{"compound": "amorphous SiO2 with 4.1×10¹⁴ F atoms/cm²", "system": "ligand transfer F* + GaCl3 → Cl* + GaFCl2, which hands Cl to a top Si atom (originally bonded to 3 O and 1 F), 1.45 nm² supercell", "method": "rev-vdW-DF2//r2SCAN+rVV10", "remark": "not checked against measurements; one patch of a glass that a learned potential made; the surface is metastable, as it has a lower form", "reactant adsorption energy before reaction (negative means binding) [eV]": -0.53, "reaction energy ΔE = E(separated products) − E(separated reactants) [eV]": 0.86, "energy of the adsorbed product state with respect to the separated reactants [eV]": 0.18, "energy of the desorbed gaseous product relative to its adsorbed state [eV]": 0.69}